Calculated properties

rev-vdW-DF2 run on adsorbed CH2CH(C)O on Mo(111) finished: minimum adsorbate–surface C–Mo distance = 2.14 Å, minimum adsorbate–surface O–Mo distance = 2.10 Å, largest C-C bond length inside the adsorbate = 1.54 Å, d_max(C-H) within the adsorbate = 1.12 Å, C–O bond length in the adsorbate = 1.49 Å